thermal (plasma-free) ALD of Mo on Mo(110), MoOCl3 + HCOOH chemistry, doses: 10 Pa for 2 s then 100 Pa for 10 s, with 5 s purges
functional: a mean-field microkinetic model on rev-vdW-DF2 (worse than guessing on published processes)
remark: this model missed its lab check; saturation is unsure, as dense layers rebuild the surface; no growth of Mo, with solid C favoured; that may be false, as this functional puts deposition too far uphill; not yet steady
net Mo growth per cycle (100 °C): 0.073 atoms/nm²